Simulation summary

With ωB97M-V//ωB97X-D3(BJ), we obtain for gaseous Si(NMe2)2(OH) (name: bis(dimethylamido)(hydroxo)silicon) a hole-orbital weight outside the occupied free-atom shells (vertical ionization) of 5 % and an RMS radius of the orbital vacated by vertical ionization of 1.8 angstrom.

With ωB97M-V//ωB97X-D3(BJ), we obtain for gaseous Co(SiCl3)(CO)2 (name: dicarbonyl(trichlorosilyl)cobalt) (remark: a ground state's spin is unsure; spin-contaminated) a hole-orbital weight outside the occupied free-atom shells (vertical ionization) of 6 % and an RMS radius of the orbital vacated by vertical ionization of 2.1 angstrom.